First-principles data

* monoclinic Ni<sub>2</sub>RhBi<sub>4</sub> [C2/m, No. 12]: r2SCAN elastic stiffness C44 40.8 GPa, elastic stiffness C55 35.3 GPa, elastic stiffness C66 46.3 GPa, elastic stiffness C15 -10.0 GPa, elastic stiffness C25 0.0 GPa, elastic stiffness C35 9.9 GPa
* triclinic Ba<sub>6</sub>Co<sub>25</sub>S<sub>27</sub> [P-1, No. 2]: r2SCAN elastic stiffness C11 84.1 GPa, elastic stiffness C12 31.2 GPa, elastic stiffness C13 33.4 GPa, elastic stiffness C22 83.6 GPa, elastic stiffness C23 33.3 GPa, elastic stiffness C33 83.4 GPa